Calculated properties

With r2SCAN+U, we obtain for BaAl8V4O17 [P63/mmc] a stabilisation energy of spiral magnetic order with respect to the lowest-energy collinear order of 4.1 meV per magnetic atom, a turn angle per unit length of the magnetic spiral of 424 ° per nm, a spin-spiral period length 2π/q of 8 Å and a departure from collinearity between the closest mutually rotated neighbouring moments in the spiral of 60 degrees.
Calculations on FeP2TeO8 [P-1] with r2SCAN+U yield a stabilisation energy of spiral magnetic order with respect to the lowest-energy collinear order of 0.0 meV per magnetic atom, a departure from collinearity between the closest mutually rotated neighbouring moments in the spiral of 0.00 degrees and a turn angle per unit length of the magnetic spiral of 0 ° per nm.
With r2SCAN+U, we obtain for CaFeO3 [P63/mmc] a stabilisation energy of spiral magnetic order with respect to the lowest-energy collinear order of 1.9 meV per magnetic atom, a turn angle per unit length of the magnetic spiral of 688 ° per nm, a spin-spiral period length 2π/q of 5 Å and a departure from collinearity between the closest mutually rotated neighbouring moments in the spiral of 60 degrees.
Calculations on Mg4VO5 [R-3m] with r²SCAN yield a stabilisation energy of spiral magnetic order with respect to the lowest-energy collinear order of 3.0 meV per magnetic atom, a turn angle per unit length of the magnetic spiral of 404 ° per nm, a spin-spiral period length 2π/q of 9 Å and a departure from collinearity between the closest mutually rotated neighbouring moments in the spiral of 60 degrees.